Calculated properties

[PBEsol] Sn3Ge4Si5 (P3m1), neutral Si vacancy (V_Si) (site 1 of 5), 36 atoms per supercell, pure elements as reference: formation energy E_f = 2.58 eV
[r2SCAN+D4] rocksalt InN, neutral interstitial O atom (O_i), 32-atom simulation cell, N-rich chemical potentials: formation energy E_f = 0.53 eV
[LDA] HfZr2CN2 (Imm2) (remark: doubtful: it includes the strain energy of another functional's geometry): formation energy = -1.98 eV per atom
[PBE0@PBE] (0001) GaInO3 surface (R-3), thickness t = 14.1 Å: E_vac − E_CBM = 3.79 eV